formula & space group & method & shear modulus G [GPa] & Young modulus [GPa] \\
\hline
NiAs-type MgSe & P63/mmc & r2SCAN & 37 & 94 \\
TiGaLiGeO$_6$ & Cm & r2SCAN & 72 & 189 \\
KNiO2 & I-42d & r2SCAN+U & 26 & 69 \\
SnSb$_4$As$_3$ & Pm & r2SCAN & 21 & 52 \\